Simulation summary

At the rev-vdW-DF2 level, solid Ca(C13H22N)2 (C13H22N has SMILES Cc1c(C)c(CCN(C)C)[c-](C)c1C) (hypothetical R-3c molecular crystal with 6 formula units in the primitive cell, packing taken from the Ba analog) shows an average Ca–C bond length of 2.712 angstrom, an average Ca–N bond length of 2.705 angstrom, a shortest intermolecular C···H distance of 2.71 angstrom, a shortest C···C contact between neighboring molecules of 3.36 angstrom and a shortest H···H contact between neighboring molecules of 2.31 angstrom.